Pd2AgZn3 [P4/mmm] / r2SCAN meta-GGA / lightness in the CIE L*a*b* color space: 85 / a*: 3 / b* value: 18 / chroma C*: 19
Mg5Cu3 [P4/mmm] / r2SCAN meta-GGA / lightness in the CIE L*a*b* color space: 92 / a*: 1 / b* value: -1 / chroma C*: 1
Mg4Ni5Bi4 [R3m] / r2SCAN meta-GGA / lightness in the CIE L*a*b* color space: 71 / a*: -3 / b* value: -10 / chroma C*: 11
ZrPd6Sn [P4/mmm] / r2SCAN meta-GGA / lightness in the CIE L*a*b* color space: 83 / a*: -4 / b* value: -1 / chroma C*: 4